DFT results

r2SCAN, for the best-conducting or the mean polarisation run on TiOI (Pmmn) finished: lowest plasmon energy (best-conducting or mean polarization) = 2.01 eV
DFT (r2SCAN) run on tetragonal Cl4Na2Zn (I-42m, tetragonal) finished: volumetric mass density = 2.38 g/cc